According to transition-state theory on ωB97M-V//r²SCAN+rVV10, the reaction O-H* + Zr(NMe2)4 → O-Zr(NMe2)3* + HNMe2 (Zr(NMe2)4 = tetrakis(dimethylamido)zirconium) at a full inhibitor layer of bis(dimethylamino)dimethylsilane (bound by SiMe2(NMe2)2 + H* → SiC4H12N* + C2H7N; 2.1 per nm²), less one molecule per cell, on amorphous SiO2 with 4.1 OH per nm² (1.45 nm² cell, gas at 10 Pa) (remark: not checked against measurements; an upper limit; one patch of a glass that a learned potential made; the reference layer relaxed to a lower form; the slab has a lower form; with estimated vibrations) has a base-10 logarithm of the per-site net rate in s⁻¹ at 150 °C, assuming no competing reactions of 4.2, a base-10 logarithm of the per-site net rate in s⁻¹ at 250 °C, assuming no competing reactions of 4.1 and a base-10 logarithm of the per-site net rate in s⁻¹ at 350 °C, assuming no competing reactions of 4.1.